## B4 zinc(II) oxide, Se incorporated on the O sublattice (Se_O), charge +1, spin 1/2, about C1 symmetry, nucleus: Zn with 3 O at 1.92 to 1.93 Å and 1 Se at 2.49 Å, 2.49 Å from the atom with the most spin
DD-PBE0 on HSE06 geometries results
remark: the isotropic part lacks core polarization
⁶⁷Zn Fermi contact parameter a: -40.0 MHz
⁶⁷Zn dipolar hyperfine coupling T (A∥ = a_iso + 2T): 7.48 MHz

## indium gallium zinc oxide (space group P2/m), Al incorporated on the Zn sublattice next to a missing In atom (Al_Zn–v_In), Ga and Zn ordered in rows, charge -1, spin 1/2, on the In site with 6 O at a mean 2.19 Å, about Cs symmetry, nucleus: Zn with 5 O at 1.96 to 2.22 Å, 2.02 Å from the atom with the most spin
PBEsol on HSE06 geometries results
remark: the isotropic part lacks core polarization
⁶⁷Zn Fermi contact parameter a: -23.4 MHz
⁶⁷Zn dipolar hyperfine coupling T (A∥ = a_iso + 2T): 5.91 MHz